Simulation summary

When Ba3AsPS8 (space group P3m1, #156) is calculated with HSE06 (remark: doubtful: it includes the strain energy of another functional's geometry), the energy of mixing from Ba3P2S8 and Ba3As2S8 in the P-3m1 structure is 1.959 meV/atom.